DFT results

beta-brass (CuZn) (Pm-3m), (1 1 0) surface, d_slab = 10.5 Å; GGA-PBE (remark: doubtful); density of states within about 0.2 eV of the Fermi level 0.275 states/eV per atom
TiO2 (Pnma), (001) surface, 18.0 Å film; LAK; calculated smallest direct gap 3.250 eV [observed: bulk TiO2 (anatase, I41/amd): smallest direct gap = 3.5 eV]
O3-type NaCrS2 (R-3m), P substituting for S, 1 in 14; AM05; calculated widest gap near the Fermi level 0.595 eV; calculated gap between filled and empty levels 0.153 eV
InSbSeTe2 (R3m), freestanding sheet, 1 ML; vdW-DF-C09; cleavage energy 0.44 J/m2
BaSnS2(0 1 0) slab (P21/c), d_slab = 18.0 Å; HSE06@PBE; calculated smallest direct gap 2.447 eV [observed: bulk BaSnS2 (monoclinic, P21/c): band gap = 2.4 eV]
Rb2PdTe2 (Immm), (100) surface, 4.0 Å film; rev-vdW-DF2; work function 3.58 eV
antifluorite magnesium germanide; HSEsol; calculated widest gap near the Fermi level 0.490 eV; calculated gap between filled and empty levels 0.490 eV [observed: band gap = 0.54 eV (antifluorite, 298 K)]
PdPt2Ni(1 1 0) slab (Pmmm), d_slab = 4.5 Å; GGA-PBE; density of states within about 0.2 eV of the Fermi level 1.785 states/eV per atom; spin polarisation near the Fermi level -46.23 %; largest spin moment on one atom 0.904 μB